Simulation summary

DFT (LDA) predicts that Bi substituting for Te in trigonal Te in P3121 (1 in 27) (remark: doubtful: it includes the strain energy of another functional's geometry) has a ΔE_sub of -0.3 eV.
vdW-DF2 predicts that F_O (6-fold site) in Nb2SrBa3O9 in P-3m1, No. 164 (1 in every 18 substituted) (remark: doubtful: it includes the strain energy of another functional's geometry) has a ΔE_sub of -0.1 eV.
DFT-PBE gives Co_Fe in FeKTe2 in C2/c, No. 15 (+3% biaxial strain in the (010) plane, 1/8 doping) a ΔE_sub of 0.5 eV.
r2SCAN+SOC gives In substituting for Al in B2 ScAl in Pm-3m (1 in 16) (remark: doubtful: it includes the strain energy of another functional's geometry) a ΔE_sub of 0.1 eV.
DFT-PBEsol predicts that C_N (site 4 of 4) in α-Ge3N4 (1 in every 16 substituted) has a ΔE_sub of 3.1 eV.
PET-OMAD-S (machine-learned potential) predicts that Br_Se in NbKSe2 in P6_3/mmc, No. 194 (-2% biaxial strain in the (0001) plane, 1/16 doping) has a ΔE_sub of 0.8 eV.
DFT-PBEsol gives Si_B in Li3BS3 in Pnma, No. 62 (1 in every 4 substituted) a ΔE_sub of 0.6 eV.
PET-OMat-S (machine-learned potential) gives Ga substituting for Sb in rock-salt SnSb in Fm-3m (1 in 16) a ΔE_sub of 0.5 eV.
DFT-r2SCAN predicts that Sr substituting for K in KBi2 in I41/amd (under +3.6% of biaxial strain in the (001) plane, 1 in 8) (remark: doubtful) has a ΔE_sub of -0.5 eV.
r2SCAN+D3(BJ)-ATM gives F_O (next to 2 Zn) in ZnSn3O4 in Pmm2, No. 25 (1 in every 16 substituted) (remark: doubtful: it includes the strain energy of another functional's geometry) a ΔE_sub of -0.1 eV.
PET-OMAD-S (machine-learned potential) gives Sc_Zr in ZrBeB in P-6m2, No. 187 (1 in every 8 substituted) a ΔE_sub of 0.9 eV.
PET-OMAD-S (machine-learned potential) gives Cd_In (site 1 of 4) in AlIn4AsSb4 in Cm, No. 8 (1 in every 12 substituted) a ΔE_sub of 0.5 eV.
rev-vdW-DF2 gives B_C (next to 5 Hf and 1 Ti) in TiHf2C3 in I4/mmm, No. 139 (1 in every 15 substituted) (remark: doubtful: it includes the strain energy of another functional's geometry) a ΔE_sub of 1.4 eV.
PET-OMat-S (machine-learned potential) predicts that Cd_Al (next to 6 Al and 6 V) in Al2V3TiC2 in P3m1, No. 156 (1 in every 8 substituted) has a ΔE_sub of 1.2 eV.
PET-OMat-S (machine-learned potential) predicts that Ru_Ta (6-fold site) in Ta2TiMgO8 in P2, No. 3 (1 in every 4 substituted) has a ΔE_sub of 7.3 eV.
DFT-r2SCAN predicts that Bi substituting for Hf in Hf2CN in P-3m1 (1 in 18) (remark: doubtful) has a ΔE_sub of 7.3 eV.
PBE+D3(BJ) predicts that P_Se in HfSe2 in P-3m1, No. 164 (-3% biaxial strain in the (0001) plane, 1/18 doping) has a ΔE_sub of 1.7 eV.
DFT-PBEsol gives Au_Ag in AgW4 in I4/mmm, No. 139 (1 in every 5 substituted) a ΔE_sub of -0.8 eV.
DFT-PBE gives Au_Rh in Al3Rh in P4/mmm, No. 123 (1 in every 8 substituted) a ΔE_sub of 1.4 eV.
DFT-PBE predicts that Ga_Zn in Li4H3ZnN3 in Imm2, No. 44 (1 in every 4 substituted) (remark: doubtful) has a ΔE_sub of 0.9 eV.
DFT-r2SCAN gives Sb_Ge (next to 6 Te) in SnGe2SeTe2 in P3m1, No. 156 (1 in every 8 substituted) (remark: doubtful: it includes the strain energy of another functional's geometry) a ΔE_sub of 0.7 eV.
PBE+D3(BJ) gives Zn_Al in AlGa3As4 in Pmm2, No. 25 (1 in every 4 substituted) (remark: doubtful: it includes the strain energy of another functional's geometry) a ΔE_sub of 0.9 eV.
PET-MAD-S 1.6 (machine-learned potential) predicts that Nb_Hf (site 1 of 3) in Hf3P2 in Pnma, No. 62 (1 in every 24 substituted) has a ΔE_sub of 0.5 eV.
r2SCAN+D3(BJ) predicts that Hg_Ag in anti-CdI2-type Ag2O (1 in every 18 substituted) (remark: doubtful: it includes the strain energy of another functional's geometry) has a ΔE_sub of -0.5 eV.
optB88-vdW predicts that Cl_Se in β-InSe in P6_3/mmc, No. 194 (1 in every 16 substituted) (remark: doubtful: it includes the strain energy of another functional's geometry) has a ΔE_sub of 0.0 eV.
DFT (LDA) gives S substituting for Sb (next to 3 Al and 1 In) in InAlSb2 in R3m (1 in 14) (remark: doubtful: it includes the strain energy of another functional's geometry) a ΔE_sub of -0.3 eV.
DFT (LDA) gives Au_Pb in cotunnite (PbCl2) (1 in every 8 substituted) (remark: doubtful: it includes the strain energy of another functional's geometry) a ΔE_sub of 4.1 eV.
PET-OMat-S (machine-learned potential) gives Nb substituting for Ta in Ti2TaAl5 in P4/mmm (1 in 4) a ΔE_sub of -0.3 eV.
DFT (LDA) gives Si_Al (next to 4 As) in Al5P3As2 in I-4m2, No. 119 (1 in every 25 substituted) (remark: doubtful: it includes the strain energy of another functional's geometry) a ΔE_sub of 1.6 eV.
r2SCAN+D3(BJ) predicts that I substituting for Se (site 4 of 4) in Hf2ZrSe4Te2 in P3m1 (1 in 16) has a ΔE_sub of 0.7 eV.
DFT-PBEsol gives Cl_N (next to 3 Mo and 3 Ta) in MoWTaN3 in P3m1, No. 156 (1 in every 12 substituted) (remark: doubtful: it includes the strain energy of another functional's geometry) a ΔE_sub of 4.5 eV.
DFT-PBEsol gives O substituting for B in Nb3B2 in P4/mbm (1 in 12) (remark: doubtful: it includes the strain energy of another functional's geometry) a ΔE_sub of -0.3 eV.